Calculations on trigonal Sn$_3$PtS$_8$ [P$\bar{3}$m1, No. 164] with vdW-DF2 yield a harmonic average of the effective mass of holes over crystal directions of 2.385 m0. With WC, we obtain for LuScCu2O2Se2 [P4mm] (at 5 GPa) a theoretical lowest direct bandgap of 1.438 eV. Calculations on rhombohedral Na$_3$VTe$_4$ [R3m, No. 160] (at 6 GPa) with MACE-MPA-0+D3(BJ) (machine-learned potential) yield a volume of 23.7 Å³ per atom. Calculations on ZrW2MoSi4 [C2/m] with PBEsol yield a volume of 15.4 Å³ per atom.